First-principles data

Calculations on CoSb₂O₆ [P4₂/mnm] with r2SCAN+U (remark: in its own antiferromagnetic order) yield a net spin moment of 0.00 μB/atom. With rev-vdW-DF2, we obtain for wolframite-type MnWO₄ (remark: in its own antiferromagnetic order) a net spin moment of 0.00 μB/atom. Calculations on face-centered cubic Pd with r2SCAN0 yield a net spin moment of 0.47 μB/atom. With revPBE, we obtain for B20 CoSi [P2₁3] a net spin moment of 0.00 μB/atom.